{"compound": "LaMg4Ni2", "space_group": "P42/mnm", "method": "DFT (r2SCAN)", "atomic volume [Å3/atom]": 20.0}
{"compound": "AgMgGaTe3", "space_group": "I-42d", "method": "r2SCAN+rVV10", "density ρ [g/cm^3]": 5.19, "E_hull (compound itself excluded from the hull) [meV atom⁻¹]": 16, "cohesion energy [eV atom⁻¹]": 3.12}